P substituting for Cu in delafossite CuGaO2 (R-3m) (14.3% P) was studied in r²SCAN, where its net spin magnetic moment per cell equals 1.945 μB and its maximum local spin moment equals 0.340 μB.
Al at the Sn position in Mg3CdSn2O8 (C2/m) (1 in 4) was studied in r²SCAN, where its net spin magnetic moment per cell equals 1 μB and its maximum local spin moment equals 0.220 μB.